First-principles data

r²SCAN+rVV10 run on ordered Sn0.1Ge0.2Si0.7 [Imm2], substitutional cobalt impurity at the silicon site (site 4 of 7), 1 in 35 finished: calculated E_LUMO − E_HOMO = 0.000 eV
DFT (r2SCAN) run on As5 B2 Ga4 Sb1 [P3m1], neutral arsenic vacancy defect (site 1 of 5), 36-atom cell finished: calculated E_LUMO − E_HOMO = 0.000 eV